planar-constrained hexagonal h-AlN with 8.33% of the cations replaced by Mg and 8.33% by Si, film constrained in plane to the (0001) net of the wurtzite phase, equibiaxial strain -2%, alloy modeled by one Al40Mg4Si4N48 SQS by r²SCAN+rVV10 -> effective coordination number of N 3.3, mean bond length of N 1.777 Å
cubic rocksalt (B1) AlN with lithium and silicon substituting 12.5% and 25% of the cations, respectively, fully relaxed Al30Si12Li6N48 supercell, one special quasi-random structure by r²SCAN+rVV10 -> effective coordination number of N 5.6, mean bond length of N 1.981 Å
planar-constrained hexagonal h-GaN with 25% of the cations replaced by Zn and 8.33% by W, fully relaxed Ga32Zn12W4N48 supercell, one special quasi-random structure by r²SCAN+rVV10 -> effective coordination number of N 3.6, mean bond length of N 1.954 Å
wz-GaN:Ca,Si with 16.7% Ca and 16.7% Si as percentages of all cation sites, (0001) film, 0% epitaxial strain, one Ga32Ca8Si8N48 SQS supercell by r²SCAN+rVV10 -> effective coordination number of N 3.3, mean bond length of N 1.905 Å